DFT results

Within PBEsol, a (111)-oriented film of vanadium (about 8 Å thick, with Ti for the outermost V) is found to have an average nearest-neighbour interatomic distance of 2.482 Å, a thickness between the outermost atoms of 6.812 Å and a nearest-neighbour distance from a substitution site to the rest of the slab of 2.549 Å.
A Bi_Sn center in SnAlCuSe₄ (space group I4̄) (1 in 5) was studied in r2SCAN+D3(BJ)-ATM, where its cell spin magnetic moment equals 1 Bohr magnetons and its largest local magnetic moment (spin contribution) equals 0.109 Bohr magnetons.
Within HSE06, a (110) slab of monoclinic V₆C₅ (space group C2/m) (8.4 Å film) is found to have a vacuum work function of 3.35 eV.
Within TM, Si substituting for O (next to 2 Mo and 1 Ni) in wolframite-type NiMoO4 (space group P2/c) (1 in 32) (remark: not the ground state) is found to have a cell spin magnetic moment of 12 Bohr magnetons and a largest local magnetic moment (spin contribution) of 1.482 Bohr magnetons.
A Zr_Y center (14-fold site) in In₂PtY₆ (space group P6̄2m) (1 in 18) was studied in r2SCAN, where its substitutional energy equals 0.33 eV.
A Ti_In center (site 2 of 2) in In₃Te₄ (space group R3̄m) (1 in 12) was studied in HSE06+D3(BJ), where its DOS near E_F (about ±0.4 eV) equals 0.238 states/eV per atom.
An I_S center (site 2 of 6) in W₃NbS₆Te₂ (space group P3m1) (1 in 18) was studied in HSE06+D3(BJ), where its substitutional energy equals 0.96 eV.
Re substituting for V in tetragonal scheelite BiVO4 (space group I41/a) (1 in 4) was studied in PBEsol (remark: doubtful), where its cell spin magnetic moment equals 0.391 Bohr magnetons and its largest local magnetic moment (spin contribution) equals 0.106 Bohr magnetons.
In₂ScY₃N₆ (space group Pmmm) was studied in r2SCAN, where its polycrystalline transverse sound velocity equals 4.214 km s⁻¹ and its Debye temperature derived from elastic moduli equals 584.0 K.
Within r2SCAN, a (001) film of SrMg6La5 (about 8 Å thick ({110} on the underlying cubic axes), with Nd for the outermost La) is found to have a vacuum work function of 3.20 eV.
A (100) slab of wurtzite-derived Mg₂SbN₃ (space group Cmc2₁) (15.4 Å film) was studied in HSE12 (remark: doubtful: it includes the strain energy of another functional's geometry), where its surface energy equals 1.36 J/m^2.
A (101̄0)-oriented film of Al₆Ga₂Fe (about 12 Å thick (on the ordered crystal's own axes)) was studied in SOGGA, where its magnetic moment equals 0.06 Bohr magnetons per atom.
The (010) surface of RbVO3 (space group Pbcm) (5.7 Å film) was studied in mBEEF, where its E_vac − E_CBM equals 3.29 eV.
Within OFR2, Pb substituting for Mg (12-fold site) in Mg2Si (space group Pnma) (1 in 16) is found to have a DOS near E_F (about ±0.4 eV) of 0.230 states/eV per atom.
A (100) slab of RuCrTa₆ (space group I4/mmm) (11.2 Å film) was studied in vdW-DF-cx, where its DOS near E_F (about ±0.2 eV) equals 0.956 states/eV per atom.
A (112̄0) slab of PtRhLa₂P₂ (space group P6̄m2) (6.2 Å film) was studied in r2SCAN, where its surface energy equals 1.37 J/m^2.